formula, space group, case, theory, remark, hafnium-177 hyperfine interaction tensor eigenvalue closest to zero [MHz], principal component of A(¹⁷⁷Hf) with the second-largest magnitude [MHz], largest-magnitude principal value of the ¹⁷⁷Hf hyperfine tensor [MHz]
monoclinic hafnia, No. 14, "N–Sc defect pair (NO–ScHf), charge +1, spin 1/2, on the O site with 3 Hf at a mean 2.08 Å, about C1 symmetry, nucleus: Hf with 6 O at 2.05 to 2.24 Å and 1 N at 2.22 Å, 2.22 Å from the atom with the most spin", HSE, the isotropic part lacks core polarization, -17.6, -18.3, -20.8